Within HSE06, a W interstitial (W_i) in monoclinic gallium sesquioxide (remark: a lower state may be missing; spin-orbit coupling matters here, and is left out; less sure for a partly filled d or f shell; the host's gap may be too narrow; this method missed its lab check) is found to have a charge-state transition level (+5/+4) referenced to the VBM of 2.22 eV, a charge-state transition level (+5/+4) under the CBM of 2.01 eV, a charge-state transition level (+4/+3) referenced to the VBM of 2.99 eV, a charge-state transition level (+4/+3) under the CBM of 1.23 eV, a charge-state transition level (+3/+2) referenced to the VBM of 3.48 eV and a charge-state transition level (+3/+2) under the CBM of 0.75 eV.
Within transition-state theory on RPBE with PBEsol's prefactor, an isolated Al adatom at the A step of stepped Ru(0001) (square microfacet) (remark: the same calculation in r2SCAN+rVV10 missed its lab check on barriers) is found to have a downhill hop rate across the step edge, per path, 25 °C of 4.3e+07 s⁻¹, a downhill hop rate across the step edge, per path, 100 °C of 4.3e+08 s⁻¹, a downhill hop rate across the step edge, per path, 250 °C of 5.8e+09 s⁻¹ and a downhill hop rate across the step edge, per path, 400 °C of 2.5e+10 s⁻¹.
Within PBEsol, wurtzite GaN co-doped with Ca (16.7% of cation sites) and Si (16.7% of cation sites) (no applied stress, one SQS realization with cell contents Ga32Ca8Si8N48, uniformly poled (one domain)) (remark: the same calculation in r2SCAN+rVV10 missed its lab check) is found to have a d31 of -2.3 pm/V and a d15 of -4.3 pm/V.
Hf-doped wurtzite Al0.67Sc0.33N with Hf on 12.5% of cation sites and charge-compensating vacancies on 4.17% of cation sites (relaxed lattice parameters and positions (zero stress), one Al24Sc16Hf6N48 SQS, no configurational averaging) was studied in HSE06 (remark: this method missed its lab check), where its computed band-gap energy (counting any defect levels) equals 3.43 eV.
an extra Mo atom in amorphous Ta2O5 (charge +5, mean over cells' lowest sites) was studied in r2SCAN (remark: a learned potential made the glass), where its Bader charge on the Mo atom equals 2.61 e and its total magnetization equals 1 μ_B.
The reaction Ru(tmm)(CO)3 → Ru(CO)3* + tmm* (Ru(tmm)(CO)3 = tricarbonyl(trimethylenemethane)ruthenium) at a full inhibitor layer of hexanethiol (bound by HexSH → C6H13S* + ½ H2; 6.1 per nm²), less one molecule per cell, on clean (111) surface of copper (cell footprint 1.48 nm²) was studied in optB88-vdW//r2SCAN+rVV10 (remark: not checked against measurements; a surface atom is drawn up, over an unknown barrier; from a constrained structure, not a true saddle), where its transition-state energy relative to the separated reactants equals 3.36 eV, its surface reaction barrier starting from the adsorbed state equals 4.11 eV and its change in transition-state energy on inhibition, inhibited minus uninhibited, most favourable site on each surface equals 3.46 eV.
SiClI2* → SiI2* + Cl* on the Si-terminated C54-TiSi2(111) surface was studied in rev-vdW-DF2 (remark: not checked against measurements), where its reaction energy for separately adsorbed reactants and products equals 0.05 eV.
boron-doped wurtzite AlN (25% of cation sites) with dopants only in alternate basal planes (stress-free conditions, Al36B12N48 computational cell, 48 formula units reversing polarization by the lowest-barrier unconstrained path located) was studied in r2SCAN (remark: not checked against measurements), where its ferroelectric switching barrier equals 62.1 meV per formula unit.
An O atom (bonded to 1 In, 1 Ga and 1 Zn; 3.04 Å from the defect) at an O vacancy (charge 0; the missing O was bonded to 1 In, 1 Ga and 2 Zn; nearest metals Ga at 1.6 Å, Zn at 1.9 Å, Zn at 2.5 Å, In at 2.5 Å and Ga at 3.5 Å) in amorphous InGaZnO4 (cooled at 3 K/ps) was studied in LAK on r2SCAN geometries (remark: such values missed their lab check; a learned potential made the glass), where its C_Q(¹⁷O) equals 5.34 MHz.
A surface O atom (bonded to 2 Al, and to Ti of the adsorbate; 1.7 Å below the adsorbate-free surface's top heavy atom) beside intact adsorbed TiI4 on Al2O3 (amorphous, 7.2 surface OH per nm²) (adsorbed at a surface density of 0.90 × 10¹⁴ per cm²) was studied in r2SCAN on r2SCAN+rVV10 geometries (remark: one small patch, and a learned potential made the glass; the surface is metastable, as it has a lower form; partly dissociated, with a bond stretched by over 18%; a bond of the surface opens), where its ground-state partial charge on O from Bader analysis equals -1.50 e and its Bader charge on core-ionised O, counting the hole's positive charge equals -0.90 e.
Within HSE06-D3(BJ)//r2SCAN+rVV10, the reaction Mg* + F* + HBr(g) → MgBr* + HF(g) at a top Mg atom (originally bonded to 5 F) on (110) MgF2 surface (simulation cell with a 1.58 nm² cross-section parallel to the surface) (remark: not checked against measurements; a state may be metastable) is found to have a ΔE of ligand uptake of 0.78 eV.
The initial uptake of (1,3-cyclohexadiene)(p-cymene)ruthenium after the inhibitor aniline (100 Pa; a layer with a one-molecule gap in each cell wherever it stays) on bare Ru(0001) versus methylated amorphous SiO2 (a model of SiOCH), with 2.8 Si-CH3 and 1.4 OH per nm² (partial pressure of the precursor: 10 Pa) was studied in transition-state theory on optB88-vdW//r2SCAN+rVV10 (no better than guessing on published processes) (remark: r2SCAN+rVV10 missed its lab check on sticking probabilities; first steps on ideal surfaces, not a film's selectivity; one patch of a glass that a learned potential made; the limits are for a further step that takes 1 s or no time; the slab may have a lower form; this approach missed its lab check on selectivity; uptake on Ru(0001) may be too high; uptake on SiOCH is rough), where its lower bound on log10(r_uptake on Ru(0001) / r_uptake on SiOCH) at 150 °C equals 5.0, its lower bound on log10(r_uptake on Ru(0001) / r_uptake on SiOCH) at 250 °C equals 5.4, its lower bound on log10(r_uptake on Ru(0001) / r_uptake on SiOCH) at 350 °C equals 5.7, its upper limit of log10(R_Ru(0001)/R_SiOCH) for uptake at 150 °C equals 10.7, its upper limit of log10(R_Ru(0001)/R_SiOCH) for uptake at 250 °C equals 12.5 and its upper limit of log10(R_Ru(0001)/R_SiOCH) for uptake at 350 °C equals 13.7.
Within harmonic transition-state theory on RPBE//rev-vdW-DF2, the surface dissociation step SiCl3F* + * → SiCl3* + F* on Ni/Si-terminated NiSi(111) (remark: the path may rise further; only an estimate, as no saddle converged; the reactant is unbound in this method, so this means little) is found to have a decadic logarithm of the forward rate coefficient in s⁻¹ at 200 °C of -1.9, a decadic logarithm of the forward rate coefficient in s⁻¹ at 300 °C of 0.6 and a decadic logarithm of the forward rate coefficient in s⁻¹ at 400 °C of 2.4.
Within PBEsol on HSE06 geometries, O on C's site next to a vacancy of C in 3C-SiC (space group F-43m) (3C polytype, charge +1, spin 1/2, about Cs symmetry, nucleus: Si with 2 C at 2.02 Å and 3 Si at 2.35 to 2.63 Å, 2.63 Å from the atom with the most spin) is found to have a local spin population from Voronoi analysis of 0.108 electrons.
the reaction HMe-amd* → Me-amd* + H* on CoSi2(111) (HMe-amd: N,N'-dimethylacetamidine, Me-amd: N,N'-dimethylacetamidinate) was studied in non-spin-polarized r2SCAN+rVV10//rev-vdW-DF2 (remark: the same calculation in rev-vdW-DF2 missed its lab check; these minima needn't be the lowest), where its forward reaction barrier relative to the local minimum directly before the TS equals 0.465 eV and its reverse barrier from the local minimum just after the transition state equals 0.223 eV.
gaseous BBrI (name: bromoiodoboron) was studied in ωB97M-V without VV10//ωB97X-D3(BJ) (remark: not checked against measurements), where its isotropic static electronic polarizability equals 11.0 Å³.
rutile TiO2 with 2 Ga for Ti and 1 O vacancy in 8 formula units (lowest arrangement found, (001) film at 0% biaxial strain, space group Cm, the ideal rutile cell's axes a ≤ b, single domain at 0 K and fixed strain) was studied in LDA (remark: the same calculation in r2SCAN+rVV10 missed its lab check; functionals disagree on whether it's polar; undoped rutile TiO2 comes out much too soft), where its minimum principal static relative permittivity equals 50.8, its median eigenvalue of the static permittivity tensor εs equals 81.7 and its largest principal static dielectric constant equals 177.
Within r2SCAN+rVV10, wurtzite Al0.67Sc0.33N with 16.7% B on the cation sublattice ((0001) film, -3% epitaxial strain, one Al24Sc16B8N48 SQS supercell) is found to have a cell volume normalized per cation site of 21.10 Å³, an axial ratio c/a of 1.602, an internal parameter u averaged over the cell of 0.3963 and a σin-plane, mean (+ tensile, − compressive) of -9.3 GPa.
Within r2SCAN-D4/SMD//B3LYP-D4 with 12 explicit outer waters, the proton-coupled electron transfer [VOCl2(H2O)3]⁺ + e⁻ + H⁺ → [VCl2(OH)(H2O)3]⁺ in water (remark: the method's mean absolute error on like measurements is 0.30 V) is found to have a standard electrode potential vs SHE of 0.64 V.
Within RPBE//r2SCAN+rVV10, the reaction PCl2* → PCl* + Cl* (decomposition of an adsorbed fragment; the group's Cl moves to a surface Si atom that is two bonds from its site, and its P atom bonds to a surface Si atom that is two bonds from its site) at the two atoms of one dimer (Si-PCl2 and Si-Cl) on otherwise clean Si(001)-2×1 (2.36 nm² cell) (remark: not checked against measurements; a bare dimer is flat rather than buckled in some state) is found to have an energy of the products relative to the reactants of -0.74 eV and a ΔE_rxn, product at the best site found of -1.29 eV.
A C atom (bonded to H, C and N, and to Ta of the surface; one of 2 alike) of intact adsorbed pyridine on TaN(100) (cubic, clean, distorted) (adsorbed at a surface density of 0.65 × 10¹⁴ per cm²) was studied in RPBE ΔSCF on r2SCAN+rVV10 geometries (remark: not checked against measurements; the thin slab distorts; the surface is metastable, as it has a lower form; the slab is probably too thin, so it may be 0.4 eV off), where its core-level C 1s binding-energy shift (relative to C bonded to H, N and C in gaseous pyridine, after adding the adsorbate-free surface's work function) equals -2.78 eV.
A Zn atom (bonded to 4 O; 3.75 Å from the defect) at an O vacancy holding one H (charge +1; as H on metal; the missing O was bonded to 3 In and 1 Ga; nearest metals Ga at 2.1 Å, In at 2.2 Å, In at 2.3 Å, In at 2.6 Å and Zn at 3.6 Å) in In-Ga-Zn oxide (amorphous, 3:2:1 metal atomic ratio) was studied in HSE06 on r2SCAN geometries (remark: such values missed their lab check; a learned potential made the glass), where its ⁶⁷Zn quadrupolar coupling constant C_Q equals 25.1 MHz.
Within LC-ωPBE-D3(BJ)/SMD//B3LYP-D4, the aqueous cleavage of the Ga-O bond of Ga(OH)F(H2O)-OGa(OH)2(H2O) (a cluster model of Ga2O3) by H3PO4 (3 further explicit waters, etchant at 1 mol/L, a path on which the metal first binds the new group) (remark: this method missed its lab check; the change with temperature is unreliable; the metal has fewer neighbors than in many solids, so may react far more easily than its film; the metal may hold too few waters; ωB97M-V's barriers on metals are below measured ones; forms with a further bridge, which can be much lower, were left out) is found to have a lg(k/s⁻¹) per bond from Eyring theory at 80 °C and c(etchant) = 1 mol/L of 5.9 and a lg(k/s⁻¹) per bond from Eyring theory at 160 °C and c(etchant) = 1 mol/L of 7.2.
Si on Be's site in wurtzite BeO (space group P63mc) (charge +2, no free-carrier scattering, 1e20 defects/cm³) was studied in HSE06 (partly with r2SCAN force constants) + T-matrix and Boltzmann transport (remark: the same calculation in r2SCAN missed its lab check on dopants that give free carriers), where its average defect scattering rate of 3 THz phonons from mass contrast alone equals 0.24 ns⁻¹, its average defect scattering rate of 4 THz phonons from mass contrast alone equals 0.89 ns⁻¹, its average defect scattering rate of 6 THz phonons from mass contrast alone equals 7.4 ns⁻¹, its average defect scattering rate of 8 THz phonons from mass contrast alone equals 51 ns⁻¹, its average defect scattering rate of 12 THz phonons from mass contrast alone equals 51 ns⁻¹ and its average defect scattering rate of 16 THz phonons from mass contrast alone equals 74 ns⁻¹.
The initial uptake of tetrakis(dimethylamido)hafnium with no inhibitor on bare W(110) versus 4H-SiC(0001), with one H on each top Si atom (precursor at 10 Pa) was studied in transition-state theory on rev-vdW-DF2//r2SCAN+rVV10 (no better than guessing on published processes) (remark: this method missed its lab check on sticking probabilities; first steps on ideal surfaces, not a film's selectivity; this approach missed its lab check on selectivity; uptake on H-terminated SiC is rough; uptake on W(110) may be too high), where its log10 of the uptake rate on W(110) over that on H-terminated SiC (150 °C) equals 15.1, its log10 of the uptake rate on W(110) over that on H-terminated SiC (250 °C) equals 14.0 and its log10 of the uptake rate on W(110) over that on H-terminated SiC (350 °C) equals 13.2.
The removal of one surface atom as AlF3(g) on initially bare AlN(10-10), after replacing 4.3 N per nm² by 3 F each (0.93 nm² cell) was studied in r2SCAN+rVV10 (remark: not checked against measurements; a rebuilt layer, which a real surface needn't reach; an upper bound), where its minimum removal energy over the sites sampled, any ligands coming from the surface equals 3.94 eV.
an isolated Cu adatom on Mo(110) with 25% Pd in the top layer was studied in transition-state theory on RPBE with r2SCAN+rVV10's prefactor (remark: not checked against measurements; the added element's arrangement is assumed; the prefactor is assumed, and may be tenfold off), where its single-path rate of place exchange between adatom and surface atom at 25 °C equals 350 s⁻¹, its single-path rate of place exchange between adatom and surface atom at 100 °C equals 32000 s⁻¹, its single-path rate of place exchange between adatom and surface atom at 250 °C equals 5.5e+06 s⁻¹ and its single-path rate of place exchange between adatom and surface atom at 400 °C equals 9.6e+07 s⁻¹.
Within PBE0-D3(BJ)/SMD//B3LYP-D4 with no outer waters, the uptake of one C2H5NO2 molecule by [WO2(OH)2(H2O)2](aq) to produce [WO2(C2H4NO2)(OH)(H2O)](aq) with loss of 2 H2O (ligand, in any protonation state: glycinate) (remark: not checked against measurements, and ωB97M-V/SMD's mean absolute error on binding constants is 8.1 log units) is found to have a log K at 25 °C of 4.5.
Within PBE0-D3(BJ)//ωB97X-D3(BJ), the gas-phase ion-pair formation e⁻ + SbCl2(SMe) → SbCl(SMe)⁺ + Cl⁻ + e⁻ (remark: not checked against measurements) is found to have a thermochemical threshold at 0 K of 7.32 eV.
the reaction 1/2 [RhCl3]2(g) + 1/2 B2H6(g) → Rh(s) + BCl3(g) + 3/2 H2(g) was studied in r2SCAN+rVV10//rev-vdW-DF2 (remark: this method missed its lab check, putting depositions too far uphill), where its reaction energy from total electronic energies equals -2.96 eV, its Gibbs reaction energy at 200 °C, all gases at 1 bar each equals -3.89 eV, its Gibbs reaction energy at 300 °C, all gases at 1 bar each equals -4.04 eV and its Gibbs reaction energy at 400 °C, all gases at 1 bar each equals -4.20 eV.
(cyclopentadienyl)tris(dimethylamido)hafnium adsorbed on a full inhibitor layer of benzenethiol (bound by PhSH → C6H5* + S* + ½ H2; 2.0 per nm²) on bare W(110) (1.48 nm² cell) was studied in transition-state theory on r2SCAN+rVV10 (remark: not checked against measurements; with estimated vibrations), where its Arrhenius activation energy of molecular desorption at 250 °C equals 0.93 eV, its log10 of the pre-exponential factor for molecular desorption in s⁻¹ at 250 °C equals 19.1, its log10 of the molecular desorption rate constant in s⁻¹ at 150 °C equals 8.0, its log10 of the molecular desorption rate constant in s⁻¹ at 250 °C equals 10.1 and its log10 of the molecular desorption rate constant in s⁻¹ at 350 °C equals 11.6.
Within DLPNO-CCSD(T)/CBS//B3LYP-D4 plus ωB97M-V/SMD solvation, HF-mediated hydrolytic cleavage of the Si–Si bond of the silicon model cluster Si(OH)3-SiH3 in water (with 3 extra explicit water molecules and 1 M etchant, via an associative route other than the lowest route identified) (remark: this method missed its lab check; a structure keeps a stray imaginary mode) is found to have a Gibbs free energy barrier at 25 °C (largest rise from the reactants or any preceding minimum) of 125.9 kJ/mol.